amorphous Ga-Zn mixed oxide with a molar Ga-to-Zn ratio of 5:1, Zn atom (bonded to 4 O; 3.57 Å from the defect) at an O vacancy holding two H (charge +2; as one H on metal and a hydroxyl; the missing O was bonded to 3 Ga; nearest metals Ga at 1.8 Å, Ga at 2.0 Å, Ga at 2.2 Å, Ga at 3.1 Å and Zn at 3.6 Å); r²SCAN (remark: such values missed their lab check; a learned potential made the glass); zinc-67 quadrupolar coupling C_Q -25.4 MHz; EFG asymmetry parameter η 0.40
amorphous Ga-Zn mixed oxide with a molar Ga-to-Zn ratio of 2:1, Zn atom (bonded to 4 O; 3.78 Å from the defect) at an O vacancy (charge 0; the missing O was bonded to 3 Ga; nearest metals Ga at 1.5 Å, Ga at 1.9 Å, Ga at 2.2 Å, Ga at 3.1 Å and Zn at 3.4 Å); r²SCAN (remark: such values missed their lab check; a learned potential made the glass; includes a lasting rearrangement of the glass); zinc-67 quadrupolar coupling C_Q 28.7 MHz; EFG asymmetry parameter η 0.74
amorphous In-Ga-Zn oxide (In:Ga:Zn = 1:3:6), Zn atom (bonded to 5 O; 3.55 Å from the defect) at interstitial H (charge -1; as a hydroxyl; nearest metals Ga at 2.5 Å, Zn at 2.7 Å, Ga at 2.8 Å, Zn at 2.9 Å and In at 2.9 Å); LAK on r²SCAN geometries (remark: such values missed their lab check; a learned potential made the glass; metals trap two of the electrons, and in HSE06 such forms are almost never as stable as charge +1; includes a lasting rearrangement of the glass); zinc-67 quadrupolar coupling C_Q -13.6 MHz
amorphous Ga-Zn mixed oxide with a molar Ga-to-Zn ratio of 1:2, Zn atom (bonded to 4 O; 3.91 Å from the defect) at interstitial H (charge -1; as a hydroxyl; nearest metals Ga at 2.3 Å, Ga at 2.5 Å, Ga at 2.5 Å, Zn at 3.0 Å and Zn at 3.5 Å); HSE06 on r²SCAN geometries (remark: such values missed their lab check; a learned potential made the glass; metals trap two of the electrons, and in HSE06 such forms are almost never as stable as charge +1); zinc-67 quadrupolar coupling C_Q -13.4 MHz
In-Ga-Zn oxide (amorphous, 2:1:2 metal atomic ratio), Zn atom (bonded to 4 O at 1.90 to 2.02 Å), defect-free, quenched sample 5; r²SCAN with semicore states (remark: such values missed their lab check; a learned potential made the glass); zinc-67 quadrupolar coupling C_Q 16.3 MHz
amorphous Ga-Zn mixed oxide with a molar Ga-to-Zn ratio of 1:1, Zn atom (bonded to 4 O at 1.85 to 2.03 Å), defect-free, quenched sample 3; r²SCAN with semicore states (remark: such values missed their lab check; a learned potential made the glass); zinc-67 quadrupolar coupling C_Q -25.1 MHz
amorphous In-Ga-Zn oxide (In:Ga:Zn = 1:4:1), Zn atom (bonded to 4 O; 3.39 Å from the defect) at interstitial H (charge -1; as H on metal; nearest metals In at 1.8 Å, Ga at 2.2 Å, Ga at 2.5 Å, Ga at 2.7 Å and In at 2.8 Å); HSE06 on r²SCAN geometries (remark: such values missed their lab check; a learned potential made the glass; usually not the lowest form at this charge; includes a lasting rearrangement of the glass); zinc-67 quadrupolar coupling C_Q 34.8 MHz
amorphous In-Ga-Zn oxide (In:Ga:Zn = 3:2:1), Zn atom (bonded to 4 O; 3.74 Å from the defect) at an O vacancy (charge +2; the missing O was bonded to 1 In, 1 Ga and 1 Zn; nearest metals Ga at 2.2 Å, In at 2.5 Å, Zn at 2.6 Å, In at 3.1 Å and Ga at 3.5 Å); LAK on r²SCAN geometries (remark: such values missed their lab check; a learned potential made the glass); zinc-67 quadrupolar coupling C_Q -25.3 MHz